DFT results

At the DFT (r2SCAN) level, Ga substituting for Zn in Hg3Zn2Te5 in Cm (1 in 6) shows an a-axis lattice constant of 7.838 Å, a b lattice parameter of 22.73 Å, a cell length c of 4.483 Å, an average nearest-neighbor distance at the 4-coordinate dopant site of 2.682 Å and a change in cell volume per atom of 1.329 %.